Simulation summary

## c-In2O3, Mg–Ge defect pair (MgIn–GeIn), charge +1, spin 1/2, on the In site with 6 O at a mean 2.18 Å and the In site with 6 O at a mean 2.19 Å, about C1 symmetry, nucleus: In with 5 O at 2.09 to 2.19 Å, 2.6 Å from the atom with the most spin
r2SCAN on HSE06 geometries results
remark: a lower, rearranged state exists
¹¹⁵In nuclear quadrupole coupling constant: -129 MHz
Voronoi spin population of the atom: -0.004 electrons